According to transition-state theory on rev-vdW-DF2, a lone gallium adatom on bare cubic-phase TaN(100) with a distorted structure (remark: the same calculation in r2SCAN+rVV10 missed its lab check on barriers; a soft, vacancy-free slab, unlike the real crystal) has a site-to-site jump frequency per path along the easiest direction at 25 °C of 5.4e+06 s⁻¹, a site-to-site jump frequency per path along the easiest direction at 100 °C of 6.8e+07 s⁻¹, a site-to-site jump frequency per path along the easiest direction at 250 °C of 1.2e+09 s⁻¹ and a site-to-site jump frequency per path along the easiest direction at 400 °C of 5.9e+09 s⁻¹. According to transition-state theory on rev-vdW-DF2 with r2SCAN+rVV10's prefactor, a single O adatom on bare NiSi(010), in the setting Pnma, whose b is the shortest axis (remark: the same calculation in r2SCAN+rVV10 missed its lab check on barriers; probably depends on the cell's size; the thin slab distorts; the surface is metastable, as it has a lower form) has a site-to-site jump frequency per path along the easiest direction at 25 °C of 3e-06 s⁻¹, a site-to-site jump frequency per path along the easiest direction at 100 °C of 0.015 s⁻¹, a site-to-site jump frequency per path along the easiest direction at 250 °C of 270 s⁻¹ and a site-to-site jump frequency per path along the easiest direction at 400 °C of 60000 s⁻¹. At the transition-state theory on rev-vdW-DF2 with r2SCAN+rVV10's prefactor level, a single Ti adatom on one-layer WSe₂ (remark: the same calculation in r2SCAN+rVV10 missed its lab check on barriers; a closer site of lower spin may have been missed) shows a site-to-site jump frequency per path along the easiest direction at 25 °C of 1.8e+06 s⁻¹, a site-to-site jump frequency per path along the easiest direction at 100 °C of 4.3e+07 s⁻¹, a site-to-site jump frequency per path along the easiest direction at 250 °C of 1.5e+09 s⁻¹ and a site-to-site jump frequency per path along the easiest direction at 400 °C of 1.1e+10 s⁻¹. At the transition-state theory on PBEsol with r2SCAN+rVV10's prefactor level, an adsorbed Ag monomer on W(110) stretched biaxially by 3% (remark: not checked against measurements) shows a site-to-site jump frequency per path along the easiest direction at 25 °C of 6e+07 s⁻¹, a site-to-site jump frequency per path along the easiest direction at 100 °C of 3.7e+08 s⁻¹, a site-to-site jump frequency per path along the easiest direction at 250 °C of 3e+09 s⁻¹ and a site-to-site jump frequency per path along the easiest direction at 400 °C of 9.4e+09 s⁻¹.